Calculations on the (110) surface of Mo6C5 (space group C2/m) (4.4 Å film) with GGA-PBE yield an avg. NN distance rNN of 2.028 angstrom, a geometric slab thickness excluding atomic radii of 3.176 angstrom and a shortest interatomic distance of 1.971 angstrom.
With GGA-PBEsol, we obtain for the (111) surface of PtIn2 (space group Fm-3m) (11.0 Å film) an avg. NN distance rNN of 2.736 angstrom, a geometric slab thickness excluding atomic radii of 8.942 angstrom and a shortest interatomic distance of 2.726 angstrom.
Calculations on the ordered Hf₀.₅Ti₀.₅O₂ (001) surface (space group P2₁, #4) (slab thickness = 5.0 Å) with GGA-PBEsol yield an avg. NN distance rNN of 1.934 angstrom, a geometric slab thickness excluding atomic radii of 4.373 angstrom and a shortest interatomic distance of 1.883 angstrom.
With GGA-PBE, we obtain for the (11-20) surface of InGaAl2N4 (space group P3m1) (6.5 Å film) an avg. NN distance rNN of 1.884 angstrom, a geometric slab thickness excluding atomic radii of 5.427 angstrom and a shortest interatomic distance of 1.802 angstrom.
With GGA-PBEsol, we obtain for the Ni2In-type Zr₂Al (112̄0) surface (slab thickness = 4.9 Å) an avg. NN distance rNN of 2.869 angstrom, a geometric slab thickness excluding atomic radii of 2.667 angstrom and a shortest interatomic distance of 2.840 angstrom.
Calculations on the PtNiGeSi (100) surface (space group Pmn2₁, #31) (slab thickness = 5.3 Å) with GGA-PBEsol yield an avg. NN distance rNN of 2.319 angstrom, a geometric slab thickness excluding atomic radii of 3.598 angstrom and a shortest interatomic distance of 2.231 angstrom.
Calculations on the Mo (001) surface (space group Im3̄m, #229) (slab thickness = 6.3 Å) with GGA-PBE yield an avg. NN distance rNN of 2.612 angstrom, a geometric slab thickness excluding atomic radii of 4.421 angstrom and a shortest interatomic distance of 2.612 angstrom.
Calculations on the AlCu (101̄1) surface (space group R3̄m, #166) (slab thickness = 9.6 Å) with GGA-PBE yield an avg. NN distance rNN of 2.489 angstrom, a geometric slab thickness excluding atomic radii of 8.486 angstrom and a shortest interatomic distance of 2.481 angstrom.
With GGA-PBEsol, we obtain for the L21 Ru₂FeSn (110) surface (slab thickness = 8.7 Å) an avg. NN distance rNN of 2.570 angstrom, a geometric slab thickness excluding atomic radii of 7.067 angstrom and a shortest interatomic distance of 2.530 angstrom.
Calculations on the MnCoNi₂ (110) surface (space group Pmmm, #47) (slab thickness = 4.1 Å) with GGA-PBE yield an avg. NN distance rNN of 2.418 angstrom, a geometric slab thickness excluding atomic radii of 2.321 angstrom and a shortest interatomic distance of 2.379 angstrom.
Calculations on a freestanding sheet of BiSbSeTe₂ (space group P2/m, #10) (1L nanosheet) with PBE+D3(BJ) yield an avg. NN distance rNN of 2.992 angstrom, a distance between the outermost atomic planes of 7.217 angstrom, a lattice parameter a of 4.207 angstrom and a b of 7.307 angstrom.
Calculations on the wurtzite-derived ZnSiN₂ (100) surface (slab thickness = 10.5 Å) with GGA-PBEsol yield an avg. NN distance rNN of 1.764 angstrom, a geometric slab thickness excluding atomic radii of 8.993 angstrom and a shortest interatomic distance of 1.645 angstrom.
Calculations on a freestanding sheet of MoReS₄ (space group C2/m, #12) (1L nanosheet) with PBE+D3(BJ) yield an avg. NN distance rNN of 2.390 angstrom, a distance between the outermost atomic planes of 3.304 angstrom, a lattice parameter a of 3.101 angstrom and a b of 5.493 angstrom.
With GGA-PBEsol, we obtain for the ordered W₀.₇₅Mo₀.₂₅ (010) surface (space group P2₁/m, #11) (slab thickness = 8.9 Å) an avg. NN distance rNN of 2.664 angstrom, a geometric slab thickness excluding atomic radii of 6.552 angstrom and a shortest interatomic distance of 2.660 angstrom.
With GGA-PBE, we obtain for the trirutile-type MgTa₂O₆ (001) surface (slab thickness = 9.3 Å) an avg. NN distance rNN of 1.896 angstrom, a geometric slab thickness excluding atomic radii of 8.556 angstrom and a shortest interatomic distance of 1.861 angstrom.
Calculations on the (010) surface of Al2AsP (space group Pmc21) (20.4 Å film) with GGA-PBEsol yield an avg. NN distance rNN of 2.386 angstrom, a geometric slab thickness excluding atomic radii of 18.66 angstrom and a shortest interatomic distance of 2.361 angstrom.